[rev-vdW-DF2] F_Al in CoAl(110) (Al/Co-terminated, site depth 2.1 Å), structural relaxation displaces fluorine from the site (remark: magnetic, but relaxed without spin): F z-coordinate relative to the top atoms of the clean slab (positive towards vacuum) = -1.28 Å, F displacement from the ideal lattice site = 1.14 Å, distance from the fluorine atom to its nearest cobalt neighbor = 2.03 Å, distance from the fluorine atom to its nearest aluminum neighbor = 2.04 Å, q_Bader(F) = -0.82 e, Δr_max (host atoms) = 0.29 Å
[rev-vdW-DF2] fluorine replacing one titanium atom 4.5 Å below the silicon-terminated (021) face of C49-TiSi2, axes a < c < b, F relaxes off the site (remark: the real surface would probably be partly covered by its own adatoms): F z-coordinate relative to the top atoms of the clean slab (positive towards vacuum) = -3.80 Å, F displacement from the ideal lattice site = 1.06 Å, distance from the fluorine atom to its nearest silicon neighbor = 1.77 Å, q_Bader(F) = -0.93 e, Δr_max (host atoms) = 0.65 Å
[rev-vdW-DF2] fluorine replacing one host atom in the outermost plane of the iridium (100) surface, structural relaxation displaces fluorine from the site (remark: the real surface reconstructs, unlike this one): F z-coordinate relative to the top atoms of the clean slab (positive towards vacuum) = 1.60 Å, F displacement from the ideal lattice site = 2.28 Å, distance from the fluorine atom to its nearest iridium neighbor = 1.95 Å, q_Bader(F) = -0.56 e, Δr_max (host atoms) = 0.08 Å
[rev-vdW-DF2] transition state for F diffusion into W(110), between the most favorable site in the first 2.15 Å below the surface and the most favorable one 2.15–4.3 Å down, 1.8 F atoms/nm²: F z-coordinate relative to the top atoms of the clean slab (positive towards vacuum) = -1.99 Å, distance from the fluorine atom to its nearest tungsten neighbor = 1.98 Å, q_Bader(F) = -0.83 e
[rev-vdW-DF2] NiAl(110) slab with one F atom substituted at the Ni site 2.1 Å below its Al/Ni-terminated surface: F z-coordinate relative to the top atoms of the clean slab (positive towards vacuum) = -2.03 Å, F displacement from the ideal lattice site = 0.67 Å, distance from the fluorine atom to its nearest aluminum neighbor = 1.97 Å, q_Bader(F) = -1.01 e, Δr_max (host atoms) = 0.29 Å
[rev-vdW-DF2] F_Mo substitutional defect in the outermost plane of the stepped Mo(321) facet, structural relaxation displaces fluorine from the site (remark: metastable, as the impurity lies lower away from the site): F z-coordinate relative to the top atoms of the clean slab (positive towards vacuum) = 1.04 Å, F displacement from the ideal lattice site = 1.94 Å, distance from the fluorine atom to its nearest molybdenum neighbor = 2.09 Å, q_Bader(F) = -0.72 e, Δr_max (host atoms) = 0.12 Å
[rev-vdW-DF2] substitutional F at a site 1.2 Å below the Cu(110) surface, structural relaxation displaces fluorine from the site: F z-coordinate relative to the top atoms of the clean slab (positive towards vacuum) = 0.83 Å, F displacement from the ideal lattice site = 2.01 Å, distance from the fluorine atom to its nearest copper neighbor = 2.07 Å, q_Bader(F) = -0.73 e, Δr_max (host atoms) = 0.23 Å
[rev-vdW-DF2] F substituting for one Si atom at a depth of 3.1 Å in Si-terminated PtSi(011), lattice parameters b < a < c: F z-coordinate relative to the top atoms of the clean slab (positive towards vacuum) = -3.26 Å, F displacement from the ideal lattice site = 0.61 Å, distance from the fluorine atom to its nearest platinum neighbor = 2.25 Å, q_Bader(F) = -0.68 e, Δr_max (host atoms) = 0.37 Å
[rev-vdW-DF2] Al/Sc-terminated Al3Sc(111) with F in a subsurface interstitial position, F coverage 4.6 atoms/nm² (4 per cell), most weakly bound atom at its most stable subsurface site within 2.15 Å of the surface, the rest staying adsorbed (remark: metastable, as a structure with another adatom moved lies lower): F z-coordinate relative to the top atoms of the clean slab (positive towards vacuum) = -0.36 Å, distance from the fluorine atom to its nearest aluminum neighbor = 1.93 Å, distance from the fluorine atom to its nearest scandium neighbor = 2.27 Å, r(F–F) to the nearest neighbouring F atom = 2.36 Å, r(F···F) to the closest other F in the layer = 2.36 Å, q_Bader(F) = -1.02 e
[rev-vdW-DF2] CoSi(100) slab with one F atom substituted at the Si site 4.4 Å below its Co/Si-terminated surface: F z-coordinate relative to the top atoms of the clean slab (positive towards vacuum) = -4.43 Å, F displacement from the ideal lattice site = 0.32 Å, distance from the fluorine atom to its nearest cobalt neighbor = 2.09 Å, q_Bader(F) = -0.71 e, Δr_max (host atoms) = 0.08 Å
[rev-vdW-DF2] F substituting for one Si atom at a depth of 3.0 Å in Si-terminated NiSi2(111), structural relaxation displaces fluorine from the site: F z-coordinate relative to the top atoms of the clean slab (positive towards vacuum) = -2.47 Å, F displacement from the ideal lattice site = 1.22 Å, distance from the fluorine atom to its nearest silicon neighbor = 1.71 Å, distance from the fluorine atom to its nearest nickel neighbor = 2.02 Å, q_Bader(F) = -0.88 e, Δr_max (host atoms) = 0.62 Å
[rev-vdW-DF2] subsurface interstitial F under the Al-terminated γ-TiAl(110) surface, indices of the four-atom cell, 1.5 F atoms/nm², most stable site up to 2.15 Å deep: F z-coordinate relative to the top atoms of the clean slab (positive towards vacuum) = -2.71 Å, distance from the fluorine atom to its nearest aluminum neighbor = 1.87 Å, distance from the fluorine atom to its nearest titanium neighbor = 2.16 Å, q_Bader(F) = -1.00 e
[rev-vdW-DF2] IrAl(110) slab with one F atom substituted at the Ir site 4.4 Å below its Al/Ir-terminated surface: F z-coordinate relative to the top atoms of the clean slab (positive towards vacuum) = -4.09 Å, F displacement from the ideal lattice site = 0.72 Å, distance from the fluorine atom to its nearest aluminum neighbor = 1.97 Å, q_Bader(F) = -0.98 e, Δr_max (host atoms) = 0.16 Å
[rev-vdW-DF2] transition state of fluorine in-diffusion at the silicon-terminated CoSi2(111) surface, 2.0 F atoms per nm², between the lowest-energy surface and subsurface (depth ≤ 2.58 Å) sites (remark: the saddle leads to a state with a displaced host atom): F z-coordinate relative to the top atoms of the clean slab (positive towards vacuum) = -1.08 Å, distance from the fluorine atom to its nearest silicon neighbor = 1.89 Å, distance from the fluorine atom to its nearest cobalt neighbor = 2.03 Å, q_Bader(F) = -0.83 e